{"formula": "the gas-phase dissociation FeCpMe(CO)2⁺ → FeMe(CO)2 + Cp⁺", "xc": "ωB97M-V//ωB97X-D3(BJ)", "remark": "not checked against measurements; the double hybrid and the other functionals disagree; a ground state's spin is unsure", "energy change on dissociation at 0 K [eV]": 4.53}
{"formula": "MgO", "sg": "Fm-3m", "case": "Pd on Mg's site, net spin 1 μB at charge +1 and 2 μB at charge 0", "xc": "HSE06", "remark": "such energies were too low in their lab check", "vertical PL energy, conduction band electron captured by the defect at q = +1 [eV]": 2.74, "vertical absorption energy for exciting an electron from the defect at charge 0 to the conduction band [eV]": 5.70, "photon energy of vertical emission on hole capture at charge 0, if radiative [eV]": 0.84, "vertical valence-band-to-defect transition energy, initial charge +1 [eV]": 3.80}
{"formula": "reaction Ru(dmbd)(CO)* → Ru(dmbd)* + CO* on Al/Ru-terminated RuAl(110)", "case": "dmbd: 2,3-dimethylbutadiene", "xc": "harmonic transition-state theory on RPBE//rev-vdW-DF2", "log₁₀ of the forward rate constant k_f (s⁻¹) at 200 °C": 11.5, "log₁₀ of the forward rate constant k_f (s⁻¹) at 300 °C": 11.9, "log₁₀ of the forward rate constant k_f (s⁻¹) at 400 °C": 12.2, "log10(k_rev/s⁻¹) at 300 °C, per site at unit coverages": 6.8}
{"formula": "reaction SiH3Cl* → SiH3* + Cl* on Si-terminated IrSi(011) (axes b < a < c) precovered with 8.9 Cl per nm²", "case": "1.57 nm² surface supercell", "xc": "harmonic transition-state theory on rev-vdW-DF2", "remark": "this method missed its lab check on clean surfaces' barriers; the layer rearranges into a higher form than its reference, and a lower one may exist", "log₁₀ of the forward rate constant k_f (s⁻¹) at 200 °C": -6.6, "log₁₀ of the forward rate constant k_f (s⁻¹) at 300 °C": -3.4, "log₁₀ of the forward rate constant k_f (s⁻¹) at 400 °C": -1.2, "log10(k_rev/s⁻¹) at 300 °C, per site at unit coverages": -6.4, "log₁₀ of the reaction probability per gas-surface collision at 300 °C, without blocking by the layer": -16.9}
{"formula": "TiSi", "sg": "Pnma", "case": "interstitial P, under 1 bar each of PH3 and H2, if no compound forms", "xc": "RPBE on rescaled r2SCAN geometries", "remark": "not checked against measurements", "log10 of the equilibrium concentration of dissolved P in atoms per host atom at 100 °C": -38.5, "log10 of the equilibrium concentration of dissolved P in atoms per host atom at 400 °C": -21.2, "log10 of the equilibrium concentration of dissolved P in atoms per host atom at 800 °C": -13.0}
{"formula": "reaction Ti(CH3CH(CH3)O)4* → Ti(CH3CH(CH3)O)3(CH3C(CH3)O)* + H* on Si-terminated C54-TiSi2(111) precovered with 13.2 H per nm²", "case": "1.82 nm² surface supercell", "xc": "harmonic transition-state theory on optB88-vdW//rev-vdW-DF2", "remark": "the same calculation in rev-vdW-DF2 missed its lab check on clean surfaces' barriers; the surface itself rearranges; the layer has a lower arrangement that the search missed; the layer rearranges into a higher form than its reference, and a lower one may exist; the search may have missed a lower arrangement of the layer; may include a further rebuilding of the surface; may be too fast, as any rise to the separated fragments isn't counted", "log₁₀ of the forward rate constant k_f (s⁻¹) at 200 °C": -3.7, "log₁₀ of the forward rate constant k_f (s⁻¹) at 300 °C": -0.7, "log₁₀ of the forward rate constant k_f (s⁻¹) at 400 °C": 1.4}
{"formula": "bulk BP (F-43m) in which S substitutes for 6.25% of the P (N_S = 2.7×10²¹ cm⁻³)", "case": "periodic dopants in charge state q = 0, undoped lattice parameters from r2SCAN, w/o SOC", "xc": "LAK on r2SCAN geometries", "remark": "the same calculation in HSE06 missed its lab check", "rigid-band electron optical effective mass of the undoped host at equal carrier density [mₑ]": 0.452, "unscreened plasma frequency ħω_p (rigid-band model of the undoped host, same electron density) [eV]": 2.86}
{"formula": "Rh", "sg": "Fm-3m, cubic", "case": "vacancy-mediated Y diffusion, on the Rh sublattice, in a pair with one Rh vacancy", "xc": "PBEsol on r2SCAN geometries", "remark": "the same calculation in r2SCAN missed its lab check on differences between solutes", "activation energy of diffusion with equilibrium vacancies [eV]": 3.59, "activation energy of diffusion at a fixed vacancy concentration [eV]": 1.43}
{"formula": "amorphous gallium zinc oxide with an atomic Ga:Zn ratio of 1:2", "case": "Zn atom (bonded to 4 O; 3.28 Å from the defect) at an O vacancy holding one H (charge +1; as H on metal; the missing O was bonded to 1 Ga and 2 Zn; nearest metals Ga at 1.7 Å, Zn at 1.9 Å, Zn at 3.3 Å, Zn at 3.3 Å and Ga at 3.3 Å)", "xc": "r2SCAN", "remark": "not checked against measurements; a learned potential made the glass; without the cell's charged background, about 0.2 eV higher per unit of positive charge; with the core hole its sign may differ", "initial-state zinc 1s core-electron binding energy minus its mean value in the film without defects [eV]": 0.23, "ΔE_B(Zn 1s, initial state) with respect to the same site in the defect-free cell [eV]": 0.52}
{"formula": "InAl3As4", "sg": "P-43m", "case": "interstitial W, an ordered alloy", "xc": "DD-RSH-CAM", "remark": "a lower state may be missing; this method missed its lab check", "lowest charge state that is stable [e]": 0.00}
{"formula": "baddeleyite (ZrO2)", "case": "Mg(Zr)-Y(Zr) pair, charge 0, spin 1/2, about C1 symmetry, nucleus: Y with 7 O at 2.17 to 2.40 Å, part of the defect, 3.23 Å from the atom with the most spin", "xc": "HSE06", "site spin magnetisation (Voronoi-cell integration) [electrons]": 0.004, "net p-electron spin within the atom's projector augmented-wave sphere [electrons]": 0.003, "d-orbital spin population in the atom's PAW sphere [electrons]": 0.003, "atomic f spin population ρ_f (PAW sphere) [electrons]": 0.001}
{"formula": "amorphous In-Ga-Zn oxide (In:Ga:Zn = 1:3:6)", "case": "O atom (bonded to 1 Ga and 2 Zn; 2.77 Å from the defect) at an O vacancy holding one H (charge +1; as H on metal; the missing O was bonded to 1 Ga and 3 Zn; nearest metals Ga at 1.8 Å, Zn at 2.0 Å, Zn at 2.3 Å, Zn at 2.8 Å and Ga at 3.4 Å)", "xc": "HSE06 on r2SCAN geometries", "remark": "such values missed their lab check; a learned potential made the glass", "¹⁷O quadrupole coupling constant (C_Q) [MHz]": 4.36}
{"formula": "wurtzite AlN", "case": "Cd(Al) center, charge 0, spin 1/2, about C3v symmetry, nucleus: N with 3 Al at 1.83 to 1.87 Å and 1 Cd at 2.12 Å, 3.49 Å from the atom with the most spin, mean of 3 alike", "xc": "HSE06", "isotropic ¹⁴N hfcc [MHz]": 1.34, "¹⁴N anisotropic hyperfine constant b (A∥ = a + 2b) [MHz]": 3.14, "C_Q(¹⁴N) [MHz]": 1.21, "quadrupole asymmetry parameter": 0.32, "site spin magnetisation (Voronoi-cell integration) [electrons]": 0.058, "s contribution to the site's PAW-sphere spin magnetisation [electrons]": 0.001}
{"formula": "theta-Al2O3", "case": "migration of the Ru interstitial, path: the lowest for long-range travel along one line, charge +1", "xc": "r2SCAN", "remark": "a doubtful electronic state; not checked against measurements", "migration barrier [eV]": 0.53, "ΔV_m (> 0 if the migration barrier rises under compression) [Å^3]": 2.2}
{"formula": "β-Si3N4(0001) surface with 6.0 Cl atoms and 6.0 NH groups per nm²", "case": "etch step (*N)2(*NH)SiCl + HF(g) + HF(g) → (*N)(*NH)SiClF + *NH + HF(g) (HF breaking the Si-N back bond (to *N), with a second HF as the proton's relay), 1.50 nm² supercell", "xc": "r2SCAN+rVV10", "remark": "one edge is a state of the slab's back", "energy of the highest occupied state of the initial slab, referenced to vacuum [eV]": -6.42, "position of the slab's lowest empty level prior to reaction, with the vacuum level set to zero [eV]": -1.85, "highest occupied energy level of the slab relative to vacuum after the reaction step and removal of any gaseous product [eV]": -6.52, "E_LUMO − E_vac of the slab (after the step, any gaseous product desorbed) [eV]": -1.93}
{"formula": "cubic rocksalt (B1) GaN with lithium and niobium substituting 16.7% and 16.7% of the cations, respectively", "case": "zero pressure, one Ga32Li8Nb8N48 SQS", "xc": "PBEsol", "remark": "not checked against measurements", "lattice parameter a [Å]": 4.274}
{"formula": "α-cristobalite SiO2(101) surface with 4.9 single silanol groups per nm²", "case": "band of the O-H stretch of weakly hydrogen-bonded OH bonded to Hf and Si (one mode per cell) at the reacting site after the step Hf-O-H* + AlMe3 → Hf-O-AlMe2* + CH4 (earlier: HfCl4 binds at O-H and loses Cl as HCl, then H2O replaces the grafted group's Cl with OH, releasing HCl (three times)), 1.6 nm² supercell", "xc": "rev-vdW-DF2", "remark": "not checked against measurements; the product may have lower forms", "I_IR per cell (E ⊥ surface) [km/mol]": 0.6}
{"formula": "clean rutile GeO2 (110) surface", "case": "ordered monolayer of the thiol C6H6S (R-SH → RS* + H*, R = phenyl, H* on a surface anion)", "xc": "rev-vdW-DF2", "remark": "not checked against measurements; sensitive to the slab's thickness; a small difference, which magnifies errors; at one density or more, not every molecule is bonded to the surface; at one density or more, protons moved, so the layer isn't quite the equation's product", "differential reaction energy per molecule from 3.74 to 4.20 molecules/nm² (negative = favorable) [eV]": -1.4}
{"formula": "interfacial Ge dangling bond (Si₂Ge back-bonds) at SiO2 on unstrained Si0.25Ge0.75(001)", "case": "1.4 Å into the Si0.25Ge0.75 from interface 1, total charge +1, reaction: Ge-H → bare Ge + H in a nearby bond", "xc": "HISS", "remark": "one path at one site in one model; the same calculation in HSE06 missed its lab check", "relative energy of the transition state, referenced to the neutral passivated site and a Si0.25Ge0.75 VBM hole [eV]": 2.33, "E_fin relative to the neutral passivated site and a separate hole at the Si0.25Ge0.75 VBM [eV]": 1.62}
{"formula": "InGaZnO4", "sg": "P2/m, monoclinic", "case": "Hf(In)-F(i) pair, ordered cation arrangement, at the In site with 6 O nearest neighbours, mean distance 2.19 Å, net magnetization 1 μB in charge state +1 and 0 μB in charge state 0, metastable structure in charge state 0", "xc": "DD-r2SCAN", "remark": "from an extrapolated curve; such barriers missed their lab check, and real ones can be far lower", "classical barrier for hole capture at charge state 0 (configuration-coordinate diagram) [eV]": 0.03}
{"formula": "elementary step BH3* + Cl* ⟶ BH2* + HCl* on Cl-precovered Ir(111) at 7.8 Cl per nm²", "case": "1.03 nm² surface supercell", "xc": "harmonic transition-state theory on optB88-vdW//rev-vdW-DF2", "remark": "the same calculation in rev-vdW-DF2 missed its lab check on clean surfaces' barriers; the layer rearranges into a higher form than its reference, and a lower one may exist; an adsorbed state may be short-lived; the search may have missed a lower arrangement of the layer; further bonds break past the saddle", "log10(k_rev/s⁻¹) at 300 °C, per site at unit coverages": 5.2}
{"formula": "gas-phase reaction Ru(CO)4(PF3) → Ru(CO)3(PF3) + CO", "xc": "ωB97M-V//PBE0-D3(BJ)", "remark": "this method missed its lab check", "G(products) − G(reactants) at 700 K and 1 bar [kJ mol⁻¹]": 26}
{"formula": "bare tetragonal SrTiO3(001), TiO2-ended", "case": "ordered monolayer of the thiol C18H38S (R-SH → RS* + H*, R = octadecyl, H* on a surface anion), molecules packed at 4.95 per nm², 3 to a cell", "xc": "r2SCAN+rVV10 on rev-vdW-DF2 geometries", "remark": "this kind of calculation missed its lab check; such changes were mostly too negative; protons moved, so the layer isn't quite the equation's product", "surface-dipole contribution to the work function change on coating (vacuum-level step, no band bending) [eV]": -0.15}
{"formula": "TaSi2", "sg": "P6222, hexagonal", "case": "migration of the C interstitial, at the highest-energy saddle point for 3D diffusion, C coordinated by 2 Si and 2 Ta", "xc": "r2SCAN", "Bader charge on C [e]": -2.04, "C Bader volume [Å^3]": 11.4}
{"formula": "clean diamond(100) in the symmetric-dimer (2×1) structure", "case": "surface C atom (bonded to 3 C, and to O of the adsorbate; 0.1 Å above the adsorbate-free surface's top heavy atom) beside reacted H2O (split into OH (on C) and H (on C)), θ = 0.99 nm⁻²", "xc": "PBEsol ΔSCF on r2SCAN+rVV10 geometries", "remark": "other products may be lower", "C 1s BE (vs. E_vac of the adsorbate-free surface, one-point calibration to experiment) [eV]": 292.02, "C 1s chemical shift referenced to the substrate's own C 1s line [eV]": 0.96}
{"formula": "SrO", "sg": "Fm-3m, cubic", "case": "decohesion between adjacent (111) planes, complementary Sr- and O-terminated surfaces, initial interplanar distance 1.49 Å at the cleavage plane", "xc": "r2SCAN", "remark": "on a k-mesh that may miss the band edges", "calculated energy gap E_g with the separation across the cleavage plane rigidly increased by 0.15 Å [eV]": 3.61, "calculated energy gap E_g with the separation across the cleavage plane rigidly increased by 0.3 Å [eV]": 3.17, "calculated energy gap E_g with the separation across the cleavage plane rigidly increased by 0.45 Å [eV]": 2.62, "calculated energy gap E_g with the separation across the cleavage plane rigidly increased by 0.6 Å [eV]": 2.05, "calculated energy gap E_g with the separation across the cleavage plane rigidly increased by 0.8 Å [eV]": 1.31, "calculated energy gap E_g with the separation across the cleavage plane rigidly increased by 0.98 Å [eV]": 0.73}
{"formula": "m-HfO2", "case": "W(Hf)-H(i) pair, net spin moment: 2 μB for charge -1, 1 μB for charge -2, metastable defect configuration for charge -2", "xc": "r2SCAN", "remark": "one charge would lose its carrier to a band; the host also self-traps holes; such energies were too low in their lab check", "photon energy of vertical emission on hole capture at charge -2, if radiative [eV]": 3.66}
{"formula": "zinc-blende InP", "sg": "F-43m", "case": "Be on In's site next to P on In's site, in its lowest form at each charge", "xc": "HSE06", "relaxation volume at charge -1, Fermi level at the top of the valence band [Å^3]": -33.5, "defect relaxation volume in charge state -1 at E_F = E_CBM [Å^3]": -47.7, "biaxial strain coefficient of the defect formation energy ((001) plane, tensile positive), lowest value over all orientations, charge state -1, Fermi energy at the valence-band edge [meV/%]": 101, "biaxial strain coefficient of the defect formation energy ((001) plane, tensile positive), highest value over all orientations, charge state -1, Fermi energy at the valence-band edge [meV/%]": 151, "rate of change of the formation energy with uniaxial-stress tensile strain along [110], q = -1, Fermi energy at the valence band edge, lowest value over orientations [meV/%]": -22, "max. dE_f/dε over orientations (uniaxial stress ∥ [110], tensile ε > 0, q = -1, E_F = E_VBM) [meV/%]": 124}
{"formula": "amorphous GeSe2", "case": "one H2O molecule, at one cell's lowest site, centred 3.08 Å from the nearest atom of the undisturbed glass, closest contact H to Se 2.54 Å", "xc": "PBE0-D3(BJ) on r2SCAN+rVV10 geometries", "remark": "not checked against measurements; a learned potential made the glass", "solution energy (relative to the free gas, negative if bound) [eV]": -0.51}
{"formula": "antipolar orthorhombic (Pbca) HfO2 with Y on 12.5% of the cation sites and compensating vacancies on 3.12% of the O sites, with the dopants clustered on neighbouring sites", "case": "Hf28Y4O62 supercell, zero stress", "xc": "r2SCAN+rVV10", "remark": "not checked against measurements", "energy difference from the polar Pca2_1 phase, E − E(Pca2_1) [meV per formula unit]": -19.1}
{"formula": "ZrN", "sg": "Fm-3m", "case": "S trapped at a vacancy of Zr, S next to 1 N", "xc": "r2SCAN", "ħω_min of the three S normal modes (frozen host) [meV]": 28, "S LVM energy (middle of 3 modes, fixed host) [meV]": 28, "highest of the three localised-mode energies of sulfur (frozen host) [meV]": 59}
{"formula": "HfSiO4", "sg": "I41/amd, tetragonal", "case": "B(Si)-Y(Hf) pair, charge -1, spin 1/2, about Cs symmetry, nucleus: O with 1 Si at 1.63 Å and 2 Hf at 2.12 to 2.24 Å, 4.56 Å from the atom with the most spin, mean of 2 alike", "xc": "r2SCAN on HSE06 geometries", "remark": "in a test radical the isotropic part was over 25% off the all-electron value", "a_iso(¹⁷O) [MHz]": -3.44, "A_dip(¹⁷O) (A∥ = A_iso + 2A_dip) [MHz]": -3.14}